Simulation summary

Within PBE+U+D3(BJ), ordered Hf<sub>0.5</sub>Ti<sub>0.5</sub>O<sub>2</sub> in No. 109 is found to have a ΔE<sub>mix</sub> vs. P42/mnm TiO<sub>2</sub> and P42/mnm HfO<sub>2</sub> of 20.62 meV atom⁻¹.
ordered Hf<sub>0.25</sub>Ti<sub>0.75</sub>O<sub>2</sub> in No. 71 was studied in MACE-MPA-0 (machine-learned potential) (remark: doubtful: the cell and its end members may not have kept one structure), where its ΔE<sub>mix</sub> vs. P42/mnm TiO<sub>2</sub> and P42/mnm HfO<sub>2</sub> equals 16.61 meV atom⁻¹.